At the PBEsol level, K₃H₂F (100) (Immm, no. 71) (d_slab = 5.8 Å) shows a surface energy of 0.4 J/m2.
According to HSE06, Hf₂TiSiC₄ (112̄0) (P3m1, no. 156) (d_slab = 5.1 Å) has a surface energy of 1.8 J/m2.
According to r²SCAN+SOC, TiRhPtZn (100) (I4̄m2, no. 119) (d_slab = 4.0 Å) has a surface energy of 2.2 J/m2.
According to SOGGA, AgCuZn₂ (112̄0) (R3̄m, no. 166) (d_slab = 4.1 Å) (remark: doubtful: it includes the strain energy of another functional's geometry) has a surface energy of 1.4 J/m2.
According to optB88-vdW, the (11-20) surface of MgLuAlO4 (R3m) (8.4 Å film) (remark: doubtful: it includes the strain energy of another functional's geometry) has a surface energy of 1.5 J/m2.
According to vdW-DF2, the (11-20) surface of Ni2CuAl4 (R3m) (5.5 Å film) (remark: doubtful: it includes the strain energy of another functional's geometry) has a surface energy of 0.9 J/m2.
At the LDA level, RuNiSi (001) (Pnma, no. 62) (d_slab = 10.4 Å) (remark: doubtful: it includes the strain energy of another functional's geometry) shows a surface energy of 3.0 J/m2.
According to PBEsol, the (110) surface of LaRhP (I41md) (7.2 Å film) has a surface energy of 1.3 J/m2.
According to SG4, Au₄Ag₃Sn₂ (100) (C2/m, no. 12) (d_slab = 8.7 Å) (remark: doubtful: it includes the strain energy of another functional's geometry) has a surface energy of 0.9 J/m2.
According to vdW-DF3-opt1, NiCuZnAl (110) (F4̄3m, no. 216) (d_slab = 6.1 Å) (remark: doubtful: it includes the strain energy of another functional's geometry) has a surface energy of 1.6 J/m2.
At the PBEsol level, Rb₂CaZn₂S₄ (010) (C2/m, no. 12) (d_slab = 5.9 Å) shows a surface energy of 0.6 J/m2.
According to r2SCAN, Hf₄C₃N (110) (P4/mmm, no. 123) (d_slab = 6.9 Å) has a surface energy of 1.8 J/m2.
According to LDA, PdCuZnAl (110) (P4mm, no. 99) (d_slab = 6.4 Å) (remark: doubtful: it includes the strain energy of another functional's geometry) has a surface energy of 1.7 J/m2.
At the PBEsol level, MnAu₄Ag (101) (P4/mmm, no. 123) (d_slab = 6.3 Å) (remark: not the ground state) shows a surface energy of 1.4 J/m2.
According to PBEsol, Fe₄Al₃Si (110) (P4/mmm, no. 123) (d_slab = 9.9 Å) has a surface energy of 2.4 J/m2.
According to HSE06, Zr₂AuAl₂ (100) (P4/mbm, no. 127) (d_slab = 9.8 Å) (remark: doubtful: it includes the strain energy of another functional's geometry) has a surface energy of 2.0 J/m2.